DFT results

r²SCAN run on monoclinic intermetallic YPd8Ga4 (No. 12), Y(Ga) (q = 0) center, 26 atoms/cell finished: mean outward shift of the defect site's first shell of neighbours = 0.100 Å, largest shift of a host atom = 0.140 Å